First-principles data

1. O vacancy near the interface between monoclinic HfO2(001) and amorphous SiO2, HfO2 on top, 0.6 Å into the amorphous SiO2 from interface 1, at a site bonded to 1 Hf + 1 Si: HSE06 hybrid DFT (remark: one site in one model; this method missed its lab check) transition level above valence band of monoclinic HfO2 (+2/0) 4.13 eV, transition level below conduction band of monoclinic HfO2 (+2/0) 1.55 eV, transition level above valence band of amorphous SiO2 (+2/0) 4.67 eV, transition level below conduction band of amorphous SiO2 (+2/0) 2.80 eV, transition level above valence band of monoclinic HfO2 (0/-1) 5.54 eV, transition level below conduction band of monoclinic HfO2 (0/-1) 0.14 eV